Calculations on a surface Al atom (bonded to 3 O, and to N of the adsorbate; 0.4 Å above the adsorbate-free surface's top heavy atom) beside intact adsorbed benzotriazole on clean α-Al2O3(0001) (coverage 0.73 per nm²) with HSE06 ΔSCF on r2SCAN+rVV10 geometries (remark: its lab check passed, but had no case like this) yield an Al 2p3/2 core-level shift with respect to the substrate line of -0.33 eV.